DFT results

| Compound | Space group | System | Theory | Remark | Result | observed |
|---|---|---|---|---|---|---|
| SrMg₂WN₄ | Pmn2₁ | neutral Mg self-interstitial (Mgᵢ), supercell size: 32 atoms | r2SCAN0 | - | calculated largest Eg near the Fermi energy 2.284 eV; calculated ε(lowest unoccupied) − ε(highest occupied) 1.565 eV | - |
| Nb₃C₂(0001) | R3̄c | 15.0 Å thin film | r2SCAN+SOC | - | DOS within ~0.2 eV of EF 0.455 states/eV per atom | - |
| Cu₂O₃ (copper sesquioxide) | Fdd2 | substitutional Cd impurity at the Cu site (CdCu), 1 in every 12 substituted | rMS-RPBEl | - | calculated ε(lowest unoccupied) − ε(highest occupied) 0.000 eV | - |
| ordered Ga₀.₆Al₀.₄P₀.₄Sb₀.₆ | R3m | neutral antisite Ga on the Al sublattice (GaAl) (next to 3 P and 1 Sb), supercell size: 30 atoms | r2SCAN+SOC | doubtful: the average over energy may be far from the value at the Fermi level itself, and can even change the other way | DOS within ~0.4 eV of EF 0.028 states/eV per atom | - |
| BaCoSi₂(100) | Pmmn | 3.9 Å thin film | DFT (LDA) | - | work function Φ 2.19 eV | - |
| CsC₂N₂I₃ | Pmmn | substitutional Si impurity at the N site (SiN), 1 in every 8 substituted | DFT-r2SCAN | - | lattice parameter along the a axis 6.823 Å; cell parameter along the b axis 16.57 Å; cell length c 4.755 Å; mean shortest interatomic distance from the doping site 1.689 Å; per-atom volume change ΔV/V0 2.138 % | - |
| Mg₃Si₂(100) | P4₃2₁2 | 10.4 Å thin film | DFT-r2SCAN | - | work function Φ 3.57 eV | - |
| TlNiGaF₆(112̄0) | P312 | 10.4 Å thin film | DFT-HSE06 | - | magnetic moment 0.22 Bohr magnetons per atom | - |
| alpha-sodium monouranate | - | - | DFT-HSE06 | - | E_f -2.76 eV per atom | formation enthalpy -1897.7 kJ/mol (α, 298.15 K, solution calorimetry) |
| ordered W₀.₇₅Mo₀.₂₅ | P4/mmm | - | DFT-PBEsol | - | DOS within ~0.4 eV of EF 0.517 states/eV per atom | - |
| δ-MoN | P63mc | Al substituting for Mo (site 1 of 2), 1 in 16 | DFT-PBEsol | doubtful: a reported test of magnetic order or of stability may not show what is said of it | energy of substitution 0.34 eV | - |
| PdSiS3 | C2/m | - | r2SCAN+rVV10 | - | lattice parameter along the a axis 14.01 Å; cell parameter along the b axis 3.403 Å; cell length c 9.092 Å | - |
| YHfZn₂ | P4/mmm | substitutional Cd impurity at the Zn site (CdZn), 1 in every 16 substituted | r2SCAN+rVV10 | - | DOS within ~0.4 eV of EF 0.621 states/eV per atom | - |
| W2Mo2GeSi7 | P4mm | neutral W vacancy (next to 4 Ge and 6 Si), 48-atom cell | DFT-PBEsol | - | DOS within ~0.4 eV of EF 0.196 states/eV per atom | - |
| TaWMo₂N₄ | C2 | neutral antisite W on the Mo sublattice (WMo) (site 2 of 2), 24-atom cell, chemical potentials of the pure elements | DFT-r2SCAN | - | defect formation enthalpy ΔHf 0.46 eV | - |
| Hf2Cu3Ga | Fmmm | neutral Ga vacancy, 36-atom cell, from the pure elements | DFT-PBEsol | - | defect formation enthalpy ΔHf 2.29 eV | - |
| 6H-barium ruthenium trioxide | - | substitutional Ti impurity at the Ru site (TiRu) (site 2 of 2), 1 in every 6 substituted | DFT-r2SCAN | doubtful: the cells may be in different spin or electronic states, so their differences needn't come from the stated change | DOS within ~0.4 eV of EF 0.276 states/eV per atom | - |
| Zr₄Ir₃Co | Pm | - | DFT (LDA) | - | DOS within ~0.4 eV of EF 0.682 states/eV per atom | - |
| Ba₃Sc₂WO₉ | P3̄m1 | neutral vacancy on the Ba sublattice (VBa) (site 1 of 2), supercell size: 30 atoms | DFT-PBEsol | - | cell spin magnetic moment 2 μB; largest local magnetic moment (spin contribution) 0.349 μB | - |
| ZrIrAs | P-6m2 | - | DFT-r2SCAN | - | cell volume per atom 16.7 Å³/atom | - |
| In₅GaP₆(100) | C2 | 18.5 Å thin film | HISS | doubtful: it includes the strain energy of another functional's geometry | surface energy per unit area 0.78 J/m2 | - |
| ordered KNaZn₁.₅Cd₀.₅BiSb | Cm | - | DFT (LDA) | doubtful: it includes the strain energy of another functional's geometry | E_f -0.22 eV per atom | - |
| TiCoSi | P31m | substitutional Lu impurity at the Ti site (LuTi), 1 in every 9 substituted | DFT-r2SCAN | - | DOS within ~0.4 eV of EF 0.622 states/eV per atom | - |
| Li₂ZnGeO₄ (lithium zinc orthogermanate) | Pmn2₁ | (110) face, 8.2 Å thin film | vdW-DF2 | - | E_vac − E_CBM 3.47 eV | - |